DFT results

Ca$_{2}$Ag$_{2}$Au$_{3}$ (space group C2/m, No. 12)
functional: r2SCAN
V$_{zz}$ at the Ca nucleus: 1.51 ×10²¹ V/m²
asymmetry parameter η of the Ca EFG tensor: 0.63
absolute value of eQV_zz/h at the calcium nucleus: 1.49 MHz
highest ν$_{NQR}$(Ca): 0.306 MHz
V$_{zz}$ at the Ag nucleus: 4.46 ×10²¹ V/m²
asymmetry parameter η of the Ag EFG tensor: 0.85